Simulation summary

When MoSeTe (space group P-6m2) is calculated with r2SCAN+D3(BJ), the cell parameter a is 3.413 Å, the length of lattice vector c is 13.57 Å, the density ρ is 7.339 g/cm³, the mean distance to the closest neighbouring atom is 2.624 Å, the minimum first-shell coordination distance d_min of Te is 2.697 Å and the largest Te–ligand distance in the first coordination shell is 2.697 Å.

When GeSi₉ (space group I-4) is calculated with AM05 (remark: doubtful: it includes the strain energy of another functional's geometry), the ΔH_f is 0.01 eV atom⁻¹.

We ran PBEsol on ScTiN₂ (space group R-3m) and found that its density ρ is 4.975 g/cm³ and its mean distance to the closest neighbouring atom is 2.141 Å.

When Y2ScInN4 (space group Cm) is calculated with LDA, the computed bandgap energy is 0.87 eV.